Computed values

crystal; space group; case; method; remark; result
wurtzite SiC; -; C vacancy; DD-RSH-CAM; further charges may be stable; "transition level ε(+/2+) measured down from the CBM 1.67 eV; transition level ε(0/+) measured from the VBM 1.92 eV; transition level ε(0/+) measured down from the CBM 1.52 eV; transition level ε(2-/0) measured from the VBM 2.79 eV; transition level ε(2-/0) measured down from the CBM 0.65 eV"
GaN; -; complex of an As-on-N substitution and a Ga vacancy; hybrid DFT (HSE06); "As_N–v_Ga(0) can rearrange into a lower defect; As_N–v_Ga can rearrange into a lower defect"; "transition level ε(-/0) measured from the VBM 2.13 eV; transition level ε(-/0) measured down from the CBM 1.06 eV"
hexagonal Li2O2; P63/mmc; (10-11) surface, ending in half a plane of Li over Li and O; DFT (r2SCAN); -; E_surf 0.9 J m⁻²
HgCd3S4; P-43m; F on S's site, in the growth that favours it most; r2SCAN+rVV10 with HSE06 band edges; further charges may be stable; formation energy with the Fermi level at midgap 0.66 eV
Ta₄Li₂O₁₁; #167; neutral Li vacancy, Li-rich; DFT (r2SCAN); -; defect formation enthalpy ΔHf 5.2 eV
cubic Ag₃PO₄ (211) surface; -; 2 O termination above Ag, from the bulk band edges; hybrid DFT (HSE06); -; EA 5.5 eV
ScSr₃P₃; #14; Sc vacancy, in the growth that favours it most; r2SCAN+rVV10 with HSE06 band edges; further charges may be stable; "ΔEf(q = +3) with the Fermi energy at the VBM -0.01 eV; ΔEf(q = +2) with the Fermi energy at the VBM 1.02 eV; ΔEf(q = +1) with the Fermi energy at the VBM 1.84 eV; ΔEf(q = 0) with the Fermi energy at the VBM 3.33 eV; ΔEf(q = -1) with the Fermi energy at the VBM 4.58 eV; ΔEf(q = -2) with the Fermi energy at the VBM 5.78 eV"
Tl₂MnF₅·H₂O (010) surface; #63; O termination above 2 H, 2 F, 2 Tl and Mn₂F₆, from the bulk band edges; hybrid DFT (HSE06); -; ionization potential 7.6 eV